Within r2SCAN ΔSCF on r2SCAN+rVV10 geometries, a surface Hf atom (bonded to 6 O; 0.9 Å below the adsorbate-free surface's top heavy atom) beside intact adsorbed trisilylamine on clean monoclinic HfO$_{2}$(001) surface (0.95 nm⁻² coverage) (remark: its lab check passed, but had no case like this; the surface is metastable, as it has a lower form; its calibration, in a metal, may not carry over; at best metastable, as a reacted form is lower; a bond of the surface opens; less sure for a transition metal in a compound) is found to have a binding energy E$_{b}$ of the hafnium 4f7/2 level with respect to the vacuum level of the surface without adsorbates (calibrated to one measured line) of 22.21 eV.